Calculations on BH3 adsorbed on Ir(111) precovered with 2.5 Me-amd per nm² (1.61 nm² cell, Me-amd: N,N'-dimethylacetamidinate) with rev-vdW-DF2 (remark: this method missed its lab check on clean surfaces; the clean surface's cell may differ in width) yield a change in adsorption energy from the clean surface (positive if weaker) of 0.16 eV.
With r2SCAN+rVV10//rev-vdW-DF2, we obtain for Ru(EtCp) adsorbed on Ru(10-15) precovered with 11.8 O per nm² (1.35 nm² cell) (remark: the same calculation in rev-vdW-DF2 missed its lab check on clean surfaces; an adsorbate's ring lies on the surface, and has nearly left its metal; the search may have missed a lower arrangement of the layer; it binds differently on the clean surface) a change in adsorption energy from the clean surface (positive if weaker) of 1.79 eV.
With optB88-vdW//rev-vdW-DF2, we obtain for CH3CH2I adsorbed on Mo(110) with a precoverage of 1.7 C6H6 nm⁻² (periodic surface cell of 1.75 square nanometres) (remark: the same calculation in rev-vdW-DF2 missed its lab check on clean surfaces; the clean surface's cell may differ in width) a change in adsorption energy from the clean surface (positive if weaker) of 0.07 eV.